orthorhombic W2C, (0 0 1) face, 10.4 Å film by PBE → work function φ 3.90 eV [experiment: W2C (phase not stated): work function = 4.58 eV (Richardson value, A = 190 A/cm2K2, thermionic emission)]